{"compound": "Fe2O3", "space_group": "Ia-3", "expt.": "Fe2O3 (R-3c): refractive index = 3.01 (at 589 nm, 298 K)", "method": "PBEsol+DMFT at 600 K with no U on the anions, paramagnetic, at long wavelengths", "DMFT refractive index n in the long-wavelength limit": 1.919}
{"compound": "VO (vanadium oxide)", "space_group": "Pmmn, No. 59", "method": "r2SCAN+DMFT at 600 K with no U on the anions, paramagnetic, at long wavelengths", "DMFT refractive index n in the long-wavelength limit": 2.308}
{"compound": "NiWO4", "space_group": "P2/c", "method": "r2SCAN+DMFT at 600 K with no U on the anions, paramagnetic, at long wavelengths", "DMFT refractive index n in the long-wavelength limit": 2.313}
{"compound": "Ca2V3O8", "space_group": "C2/m", "method": "r2SCAN+DMFT at 600 K with no U on the anions, paramagnetic, at long wavelengths", "DMFT refractive index n in the long-wavelength limit": 2.519}
{"compound": "Zn2Cr5(PO4)6", "space_group": "P-1", "method": "r2SCAN+DMFT at 600 K with no U on the anions, paramagnetic, at long wavelengths", "DMFT refractive index n in the long-wavelength limit": 1.833}
{"compound": "HfVO4 (hafnium vanadium oxide)", "space_group": "P2/c, No. 13", "system": "double counting: following, bands: r2scan, kelvin: 600, wavelength: 633", "method": "r2SCAN+DMFT at 600 K with no U on the anions, paramagnetic, at long wavelengths", "DMFT refractive index n in the long-wavelength limit": 2.50}
{"compound": "LiNbO3-type FeScO3", "method": "PBEsol+DMFT at 600 K with no U on the anions, paramagnetic, at long wavelengths", "DMFT refractive index n in the long-wavelength limit": 2.10}
{"compound": "ZrVO4 (zirconium vanadium oxide)", "space_group": "C2/m, No. 12", "system": "double counting: following, bands: r2scan, kelvin: 600, wavelength: 633", "method": "r2SCAN+DMFT at 600 K with no U on the anions, paramagnetic, at long wavelengths", "DMFT refractive index n in the long-wavelength limit": 2.31}
{"compound": "NiCrO4 (nickel chromium oxide)", "space_group": "Cmcm, No. 63", "method": "r2SCAN+DMFT at 600 K with no U on the anions, paramagnetic, at long wavelengths", "DMFT refractive index n in the long-wavelength limit": 2.46}
{"compound": "YTi2O5 (yttrium titanium oxide)", "space_group": "Pmn2_1, No. 31", "method": "r2SCAN+DMFT at 600 K with no U on the anions, paramagnetic, at long wavelengths", "DMFT refractive index n in the long-wavelength limit": 2.10}
{"compound": "Mn3Se2S4", "space_group": "P3m1, No. 156", "method": "r2SCAN+DMFT at 600 K with no U on the anions, paramagnetic, at long wavelengths", "DMFT refractive index n in the long-wavelength limit": 3.98}
{"compound": "BaCo2(AsO4)2", "space_group": "R-3, No. 148", "method": "PBEsol+DMFT at 600 K with no U on the anions, paramagnetic, at long wavelengths", "DMFT refractive index n in the long-wavelength limit": 1.945}
{"compound": "ilmenite-type MnSnO3", "space_group": "R-3, No. 148", "method": "r2SCAN+DMFT at 600 K with no U on the anions, paramagnetic, at long wavelengths", "DMFT refractive index n in the long-wavelength limit": 2.123}
{"compound": "MnSiO3", "space_group": "C2/c", "expt.": "MnSiO3 (rhodonite, P-1): refractive index = 1.733 (at 589 nm)", "method": "PBEsol+DMFT at 600 K with no U on the anions, paramagnetic, at long wavelengths", "DMFT refractive index n in the long-wavelength limit": 1.76}
{"compound": "La2FeGaO6", "space_group": "P21/c", "system": "u: 4.4, double counting: following, bands: pbesol, kelvin: 600, wavelength: 633", "method": "PBEsol+DMFT at 600 K with U = 4.4 eV and no U on the anions, paramagnetic, at long wavelengths", "DMFT refractive index n in the long-wavelength limit": 2.27}
{"compound": "CoP2O6", "space_group": "C2/c, No. 15", "method": "PBEsol+DMFT at 600 K with no U on the anions, paramagnetic, at long wavelengths", "DMFT refractive index n in the long-wavelength limit": 1.70}